DFT results

When the gas-phase reaction ZnCl(dmae) → ZnCl + dmae (dmae: 2-dimethylaminoethoxo) is calculated with PBE0-D3(BJ) (remark: not checked against measurements), the bond dissociation enthalpy at 298 K is 382.8 kJ/mol and the reaction entropy at 298 K and 1 bar is 181 J/(mol K). When the gas-phase reaction InH2(OMe) → InH(OMe) + H is calculated with r2SCAN-D4//PBE0-D3(BJ) (remark: not checked against measurements), the bond dissociation enthalpy at 298 K is 278.4 kJ/mol. When the gas-phase reaction SiF(OMe)3 → Si(OMe)3 + F is calculated with ωB97M(2)//PBE0-D3(BJ), the bond dissociation enthalpy at 298 K is 682.2 kJ/mol. When the gas-phase reaction BH3(CO) → BH3 + CO is calculated with ωB97M-V//PBE0-D3(BJ) (remark: this method missed its lab check), the bond dissociation enthalpy at 298 K is 108.2 kJ/mol, the Gibbs energy of reaction at 298 K and 1 bar is 68 kJ/mol, the Gibbs energy of reaction at 500 K and 1 bar is 40 kJ/mol and the Gibbs energy of reaction at 700 K and 1 bar is 13 kJ/mol. We ran PBE0-D3(BJ) on the gas-phase reaction Ru(CO)4(OH2) → Ru(CO)3(OH2) + CO (remark: this method missed its lab check) and found that its bond dissociation enthalpy at 298 K is 112.5 kJ/mol and its reaction entropy at 298 K and 1 bar is 148 J/(mol K). We ran ωB97M(2)//PBE0-D3(BJ) on the gas-phase reaction Fe(mmp)3 → Fe(mmp)2 + mmp (mmp: 1-methoxy-2-methyl-2-propoxo) (remark: not checked against measurements) and found that its bond dissociation enthalpy at 298 K is 267.9 kJ/mol. When the gas-phase reaction Ba(tfac)2 → Ba(tfac) + tfac (tfac: trifluoroacetylacetonato) is calculated with CCSD(T)//PBE0-D3(BJ) (remark: not checked against measurements), the bond dissociation enthalpy at 298 K is 489.9 kJ/mol. When the gas-phase reaction Si(allyl)Cl3 → SiCl3 + allyl is calculated with PBE0-D3(BJ) (remark: not checked against measurements), the bond dissociation enthalpy at 298 K is 304.0 kJ/mol and the reaction entropy at 298 K and 1 bar is 169 J/(mol K). We ran ωB97M(2)//PBE0-D3(BJ) on the gas-phase reaction Se(nPr)Cl → SeCl + nPr and found that its bond dissociation enthalpy at 298 K is 266.2 kJ/mol. We ran CCSD(T)//PBE0-D3(BJ) on the gas-phase reaction Si(NH2)4 → Si(NH2)3 + NH2 (remark: not checked against measurements) and found that its bond dissociation enthalpy at 298 K is 476.3 kJ/mol. We ran ωB97M-V//PBE0-D3(BJ) on the gas-phase reaction BH3(py) → BH3 + pyridine (py: pyridine) (remark: this method missed its lab check) and found that its bond dissociation enthalpy at 298 K is 136.6 kJ/mol, its Gibbs energy of reaction at 298 K and 1 bar is 95 kJ/mol, its Gibbs energy of reaction at 500 K and 1 bar is 66 kJ/mol and its Gibbs energy of reaction at 700 K and 1 bar is 37 kJ/mol. We ran CCSD(T)//PBE0-D3(BJ) on the gas-phase reaction Ni(CO)3(py) → Ni(CO)3 + pyridine (py: pyridine) and found that its bond dissociation enthalpy at 298 K is 91.5 kJ/mol. When the gas-phase reaction InHEt2 → InHEt + Et is calculated with r2SCAN-D4//PBE0-D3(BJ) (remark: not checked against measurements), the bond dissociation enthalpy at 298 K is 213.1 kJ/mol. We ran ωB97M-V//PBE0-D3(BJ) on the gas-phase reaction Li(allyl) → Li + allyl (remark: not checked against measurements) and found that its bond dissociation enthalpy at 298 K is 219.3 kJ/mol, its Gibbs energy of reaction at 298 K and 1 bar is 183 kJ/mol, its Gibbs energy of reaction at 500 K and 1 bar is 159 kJ/mol and its Gibbs energy of reaction at 700 K and 1 bar is 135 kJ/mol. When the gas-phase reaction Y(NEtMe)3 → Y(NEtMe)2 + NEtMe is calculated with PBE0-D3(BJ) (remark: not checked against measurements), the bond dissociation enthalpy at 298 K is 332.2 kJ/mol and the reaction entropy at 298 K and 1 bar is 210 J/(mol K). When the gas-phase reaction AlF2 → AlF + F is calculated with r2SCAN-D4//PBE0-D3(BJ) (remark: not checked against measurements), the bond dissociation enthalpy at 298 K is 466.4 kJ/mol. When the gas-phase reaction Sn(NH2)2(NMe2)2 → Sn(NH2)2(NMe2) + NMe2 is calculated with PBE0-D3(BJ) (remark: not checked against measurements), the bond dissociation enthalpy at 298 K is 219.8 kJ/mol and the reaction entropy at 298 K and 1 bar is 198 J/(mol K). When the gas-phase reaction MnCp(CO)2(PH3) → MnCp(CO)(PH3) + CO is calculated with ωB97M-V//PBE0-D3(BJ) (remark: this method missed its lab check; unsure, as CCSD(T) disagrees), the bond dissociation enthalpy at 298 K is 168.3 kJ/mol, the Gibbs energy of reaction at 298 K and 1 bar is 115 kJ/mol, the Gibbs energy of reaction at 500 K and 1 bar is 79 kJ/mol and the Gibbs energy of reaction at 700 K and 1 bar is 44 kJ/mol. When the gas-phase reaction Sb(CF3)Cl2 → SbCl2 + CF3 is calculated with ωB97M-V//PBE0-D3(BJ), the bond dissociation enthalpy at 298 K is 221.9 kJ/mol, the Gibbs energy of reaction at 298 K and 1 bar is 170 kJ/mol, the Gibbs energy of reaction at 500 K and 1 bar is 133 kJ/mol and the Gibbs energy of reaction at 700 K and 1 bar is 97 kJ/mol. We ran CCSD(T)//PBE0-D3(BJ) on the gas-phase reaction Hf(MeCp)Me3 → Hf(MeCp)Me2 + Me (remark: not checked against measurements) and found that its bond dissociation enthalpy at 298 K is 326.1 kJ/mol. We ran CCSD(T)//PBE0-D3(BJ) on the gas-phase reaction PHMe2 → PMe2 + H and found that its bond dissociation enthalpy at 298 K is 333.8 kJ/mol. When the gas-phase reaction HfF4(thf) → HfF4 + THF (thf: tetrahydrofuran) is calculated with PBE0-D3(BJ) (remark: not checked against measurements), the bond dissociation enthalpy at 298 K is 89.5 kJ/mol and the reaction entropy at 298 K and 1 bar is 142 J/(mol K). We ran ωB97M(2)//PBE0-D3(BJ) on the gas-phase reaction ZrCl2(OH)2 → ZrCl2(OH) + OH (remark: not checked against measurements) and found that its bond dissociation enthalpy at 298 K is 524.3 kJ/mol. When the gas-phase reaction CuCl(PF3) → CuCl + PF3 is calculated with CCSD(T)//PBE0-D3(BJ), the bond dissociation enthalpy at 298 K is 165.0 kJ/mol.